Computed values

When ZrTiSi in P-62m is calculated with HSE06, the density of states within about 0.2 eV of the Fermi energy is 0.403 states/eV per atom, the G_Hill is 97.30 GPa, the VRH Young's modulus is 239.9 GPa, the elastic constant C11 is 285.3 GPa, the elastic constant C12 is 71.39 GPa and the elastic constant C13 is 109.2 GPa. We ran HSE06 on Sn3SeTe2 in P-3m1 (P-3m1 order with 17% unlike pairs) and found that its calculated band-gap energy is 0.00 eV. When CaPt₂As in I4̄2d is calculated with HSE06, the calculated band-gap energy is 0.00 eV. We ran r2SCAN+rVV10 on Pb2SeTe in Fd-3m (remark: doubtful: it includes the strain energy of another functional's geometry) and found that its E_f is -0.59 eV per atom. We ran CHGNet 0.3.0 (machine-learned potential) on TaCoNi₂ in Amm2 (-1.5% biaxial strain parallel to (001)) and found that its atomic volume is 12.1 Å^3/atom. When Sn₄Si₂TeSe in P6̄m2 is calculated with LDA, the E_f is 0.06 eV per atom. We ran PBEsol on LiCu₂InTiSe₄ in P4̄2m and found that its calculated direct band gap is 0.980 eV. When TaNb6WC4 in P3m1 (-1% biaxial strain in the (0001) plane) is calculated with PBEsol+DMFT, the maximum PM-phase persistent d-shell moment is 0.067 Bohr magnetons, the largest unscreened (instantaneous) d-shell local moment is 1.685 Bohr magnetons and the mass enhancement m*/m is 1.058. When C₁₁H₁₅CuCl₂N₂O₂ in P1 (at a pressure of 4 GPa) is calculated with rVV10 (remark: doubtful: the cell isn't fully relaxed), the hole effective mass mh* harmonically averaged over directions is 3.513 m0. When Rb₃BiAs₆Se₁₂ in P3̄ (with the lattice vectors of K₃BiAs₆Se₁₂) is calculated with r2SCAN, the electron band mass is 0.37 m0. We ran r2SCAN on LaCo in P6₃/mmc (+1% biaxial strain in (0001), no Poisson relaxation) (remark: doubtful) and found that its magnetic moment is 0.30 μ_B/atom. When trirutile zinc tantalate (+0.5% biaxial strain parallel to (100)) is calculated with HSE06, the calculated band-gap energy is 4.39 eV. Measurements on unstrained ZnTa2O6 (Pbcn) find a band gap of 4.36 eV.